DFT results

Formula, Case, Functional, Remark, Maxwell-averaged electron ionisation rate coefficient ⟨σv⟩ at T_e = 2 eV [m³/s], Maxwell-averaged electron ionisation rate coefficient ⟨σv⟩ at T_e = 3 eV [m³/s], Maxwell-averaged electron ionisation rate coefficient ⟨σv⟩ at T_e = 5 eV [m³/s], Maxwell-averaged electron ionisation rate coefficient ⟨σv⟩ at T_e = 10 eV [m³/s]
gaseous RuCpMe, name: (cyclopentadienyl)(methyl)ruthenium, binary-encounter-Bethe (BEB) theory on Hartree-Fock orbitals with an ωB97M-V threshold, not checked against measurements; Hartree-Fock's electronic state may differ from DFT's, 1.1e-15, 6.5e-15, 3.4e-14, 1.5e-13
gaseous CrI, name: chromium monoiodide, binary-encounter-Bethe (BEB) theory on Hartree-Fock orbitals with an ωB97M-V threshold, not checked against measurements; its ionization threshold is unsure; Hartree-Fock's electronic state may differ from DFT's, 8.5e-16, 5.1e-15, 2.5e-14, 9.6e-14
gaseous BeMe, name: methylberyllium, binary-encounter-Bethe (BEB) theory on Hartree-Fock orbitals with an ωB97M-V threshold, not checked against measurements, 4.8e-16, 2.6e-15, 1.2e-14, 4.9e-14
gaseous SiI(OMe)2, name: iododimethoxosilicon, binary-encounter-Bethe (BEB) theory on Hartree-Fock orbitals with an ωB97M-V threshold, not checked against measurements, 6.8e-16, 4.4e-15, 2.5e-14, 1.2e-13
gaseous FeCl2(CO)4, name: tetracarbonyldichloroiron, binary-encounter-Bethe (BEB) theory on Hartree-Fock orbitals with an ωB97M-V threshold, not checked against measurements; Hartree-Fock's electronic state may differ from DFT's, 8.3e-16, 5.5e-15, 3e-14, 1.4e-13
gaseous GaOBr, name: bromooxogallium, binary-encounter-Bethe (BEB) theory on Hartree-Fock orbitals with an ωB97M-V threshold, not checked against measurements, 2.1e-16, 1.8e-15, 1.2e-14, 5.9e-14
gaseous VMe3, name: trimethylvanadium, binary-encounter-Bethe (BEB) theory on Hartree-Fock orbitals with an ωB97M-V threshold, not checked against measurements; Hartree-Fock's electronic state may differ from DFT's, 5.6e-16, 3.7e-15, 2.1e-14, 1e-13
gaseous Si(OH)2(OMe)2, name: dihydroxydimethoxysilane, binary-encounter-Bethe (BEB) theory on Hartree-Fock orbitals with an ωB97M-V threshold, not checked against measurements, 1.2e-16, 1.3e-15, 1.1e-14, 7.4e-14
gaseous HfCl3(NH3), name: amminetrichlorohafnium, binary-encounter-Bethe (BEB) theory on Hartree-Fock orbitals with an ωB97M-V threshold, not checked against measurements; Hartree-Fock's electronic state may differ from DFT's, 7.5e-16, 4.5e-15, 2.6e-14, 1.2e-13
gaseous CHClBr, name: bromochloromethyl radical, binary-encounter-Bethe (BEB) theory on Hartree-Fock orbitals with an ωB97M-V threshold, not checked against measurements, 2.9e-16, 2.2e-15, 1.3e-14, 6.7e-14
gaseous RhCl(PF3), name: chloro(trifluorophosphine)rhodium, binary-encounter-Bethe (BEB) theory on Hartree-Fock orbitals with an ωB97M-V threshold, not checked against measurements; Hartree-Fock's electronic state may differ from DFT's; a ground state's spin is unsure, 2.9e-16, 2.4e-15, 1.5e-14, 8.1e-14
gaseous Ru(OMe)3, name: trimethoxoruthenium, binary-encounter-Bethe (BEB) theory on Hartree-Fock orbitals with an ωB97M-V threshold, not checked against measurements; its ionization threshold is unsure; Hartree-Fock's electronic state may differ from DFT's, 3e-16, 2.5e-15, 1.8e-14, 1e-13
gaseous CdBr2, name: cadmium dibromide, binary-encounter-Bethe (BEB) theory on Hartree-Fock orbitals with an ωB97M-V threshold, not checked against measurements, 3.7e-16, 3.1e-15, 2e-14, 9.4e-14
gaseous Fe(chd)(CO)2, "name: dicarbonyl(1,3-cyclohexadiene)iron", binary-encounter-Bethe (BEB) theory on Hartree-Fock orbitals with an ωB97M-V threshold, not checked against measurements; its ionization threshold is unsure; Hartree-Fock's electronic state may differ from DFT's; a ground state's spin is unsure, 8.5e-16, 5e-15, 2.7e-14, 1.4e-13
gaseous HfBr(NMe2), name: bromo(dimethylamido)hafnium, binary-encounter-Bethe (BEB) theory on Hartree-Fock orbitals with an ωB97M-V threshold, not checked against measurements; Hartree-Fock's electronic state may differ from DFT's; the spin-orbit correction may lower a closed shell slightly too much, 1.6e-15, 8.1e-15, 3.6e-14, 1.5e-13
gaseous Ir(CO)4, name: tetracarbonyliridium, binary-encounter-Bethe (BEB) theory on Hartree-Fock orbitals with an ωB97M-V threshold, not checked against measurements; Hartree-Fock's electronic state may differ from DFT's, 5.1e-16, 3e-15, 1.7e-14, 8.7e-14